Calculated properties

We ran rev-vdW-DF2//r2SCAN+rVV10 on the etch step (*O)3SiF + HF(g) + HF(g) → (*O)2SiF2 + *OH + HF(g) (HF breaking the Si-O back bond, with a second HF as the proton's relay) on amorphous SiO2 with a surface concentration of 1.4 free –OH sites/nm² (central Si with r(Si–F) = 1.58 Å and r(Si–O) = 1.62, 1.64, 1.66 Å before reaction, scissile bond 1.66 Å, A_cell = 1.45 nm²) (remark: not checked against measurements; a lower adsorbed state, with the proton already passed, may exist; one patch of a glass that a learned potential made; one site of one small amorphous model; the surface is metastable, as it has a lower form) and found that its total adsorption energy of the two co-adsorbed reactants (negative for exothermic adsorption) is -1.17 eV.
We ran ωB97M-V//r2SCAN+rVV10 on the etch step (*Si)SiBr3 + HF(g) + H2O(g) → *SiH + H2O(g) + SiBr3F(g) (HF breaking the last Si-Si back bond, with H2O as the proton's relay) on (111) surface of silicon with one H atop every top-layer Si atom (1.15 nm² surface cell) (remark: not checked against measurements) and found that its total adsorption energy of both molecules before reaction, negative if bound is -0.71 eV, its reaction energy at infinite separation of both reactants and products is -0.85 eV, its reaction energy from the separated reactants to the adsorbed products, before desorption is -1.33 eV and its desorption energy (E_des) of both product molecules is 0.48 eV.